Au3In2 (space group P-3m1), +1.6% biaxial strain in the (10-10) plane, other dimensions held / GGA-PBEsol / DOS near EF (about ±0.2 eV) 0.281 states/eV per atom / strain energy 6.352 meV atom⁻¹ / average in-plane stress (σxx + σyy)/2 (tensile > 0) 2.927 GPa
Cd5 Mg2 Se7 (space group R3m) / r²SCAN / orientationally averaged effective hole mass (harmonic average) 0.376 m0
L21-TiNi2Al / EAM (force field) / cell volume per atom 14 Å3/atom
Rh1 Te1 Zn1 (space group F-43m) / GGA-PBEsol / cell volume per atom 19 Å3/atom
BaNiPb3 (space group I4mm) / PBEsol+DMFT / largest local d moment surviving at long times in the paramagnet 0.040 Bohr magnetons / instantaneous d-shell moment (maximum over sites) 0.949 Bohr magnetons / quasiparticle mass renormalization 1.125
SnSb2Te4 (space group R-3m), +1.5% uniaxial strain along [1-100], other dimensions held / GW (G0W0@r²SCAN) / theoretical bandgap energy 0.4 eV
Hg2 S1 Se1 Te6 Zn6 (space group Cm) / SevenNet-l3i5 (machine-learned potential) / polycrystalline shear modulus in the Voigt-Reuss-Hill approximation 17.37 GPa / Young's modulus (Voigt–Reuss–Hill average) 46.15 GPa / ν_VRH 0.328 / speed of sound (longitudinal, polycrystalline) 3.391 km s⁻¹ / vt (polycrystal) 1.714 km s⁻¹ / ΘD (elastic) 185.6 K
Ga1 Hf2 Ni4 Zn1 (space group P-3m1) / r²SCAN / DOS near EF (about ±0.2 eV) 0.612 states/eV per atom
C2H8CdI2N4O2 (space group P2_1/c) / HSE06+D3 / theoretical minimum direct band gap 4.100 eV
Al1 Co2 Cu5 (space group R-3m) / MACE-MPA-0 (machine-learned potential) (remark: without LO-TO splitting) / top zone-centre optical mode 314 cm^-1
Al5 Pd1 Y1 (space group P4/mmm) / LDA+U / DOS near EF (about ±0.2 eV) 0.307 states/eV per atom
Cr1 Cs4 S4 (space group I-42m) / MGGAC / net spin moment 0.2 Bohr magnetons per atom